Calculated properties

With r2SCAN, we obtain for amorphous Ni₆₀Fe₁₃B₁₂Si₁₀Cr₅ (remark: a learned potential made the glass) a vibrational specific heat (harmonic, T = 100 K) of 0.238 J/(g K), a vibrational specific heat (harmonic, T = 150 K) of 0.334 J/(g K), a vibrational specific heat (harmonic, T = 200 K) of 0.390 J/(g K), a vibrational specific heat (harmonic, T = 250 K) of 0.424 J/(g K), a vibrational specific heat (harmonic, T = 300 K) of 0.445 J/(g K) and a vibrational specific heat (harmonic, T = 400 K) of 0.470 J/(g K). With r2SCAN+rVV10, we obtain for a-Si24.5Al15.7O34.7N25.1 (remark: a learned potential made the glass) a vibrational specific heat (harmonic, T = 500 K) of 0.980 J/(g K) and a vibrational specific heat (harmonic, T = 600 K) of 1.04 J/(g K). With r2SCAN+rVV10, we obtain for amorphous SiO₀.₂₁₁N₁.₁₉₃ (remark: a learned potential made the glass) a vibrational specific heat (harmonic, T = 500 K) of 0.956 J/(g K) and a vibrational specific heat (harmonic, T = 600 K) of 1.03 J/(g K). With r2SCAN+rVV10, we obtain for amorphous Si₅₀N₃₅H₁₅ (2.273 g/cc) (remark: a learned potential made the glass) a vibrational specific heat (harmonic, T = 100 K) of 0.230 J/(g K), a vibrational specific heat (harmonic, T = 150 K) of 0.397 J/(g K), a vibrational specific heat (harmonic, T = 200 K) of 0.543 J/(g K), a vibrational specific heat (harmonic, T = 250 K) of 0.667 J/(g K), a vibrational specific heat (harmonic, T = 300 K) of 0.768 J/(g K) and a vibrational specific heat (harmonic, T = 400 K) of 0.915 J/(g K). With r2SCAN+rVV10, we obtain for amorphous 83SiO₂–17Li₂O (mol%) (remark: a learned potential made the glass) a vibrational specific heat (harmonic, T = 500 K) of 1.09 J/(g K) and a vibrational specific heat (harmonic, T = 600 K) of 1.16 J/(g K). Calculations on amorphous 76ZrO₂–12HfO₂–12TiO₂ (mol%) with r2SCAN+rVV10 (remark: a learned potential made the glass) yield a vibrational specific heat (harmonic, T = 500 K) of 0.520 J/(g K) and a vibrational specific heat (harmonic, T = 600 K) of 0.537 J/(g K). With r2SCAN+rVV10, we obtain for amorphous 62HfO₂–38TiO₂ (mol%) (remark: a learned potential made the glass) a vibrational specific heat (harmonic, T = 500 K) of 0.412 J/(g K) and a vibrational specific heat (harmonic, T = 600 K) of 0.426 J/(g K). With r2SCAN, we obtain for amorphous Ta46Ti44Ni10 (remark: a learned potential made the glass; some cells are partly ordered) a vibrational specific heat (harmonic, T = 100 K) of 0.150 J/(g K), a vibrational specific heat (harmonic, T = 150 K) of 0.185 J/(g K), a vibrational specific heat (harmonic, T = 200 K) of 0.201 J/(g K), a vibrational specific heat (harmonic, T = 250 K) of 0.210 J/(g K), a vibrational specific heat (harmonic, T = 300 K) of 0.214 J/(g K) and a vibrational specific heat (harmonic, T = 400 K) of 0.220 J/(g K).